First-principles data

* diamond cubic silicon (Fd-3m), defect pair of nitrogen at an interstitial site and nitrogen at an interstitial site, charge 0, C2h symmetry, local vibrational mode: the 2nd highest of 8, shared by the defect's N and N: r²SCAN Δω_harm (¹⁴N → ¹⁵N at both defect N sites) -26.7 cm-1
* m-hafnium oxide, nitrogen at an interstitial site, charge +3, C1 symmetry, local vibrational mode: the 3rd highest of 3: r²SCAN (remark: its lab check passed, but had no case like this) harmonic wavenumber shift Δν for ¹⁵N-for-¹⁴N substitution at the defect's nitrogen atom -3.3 cm-1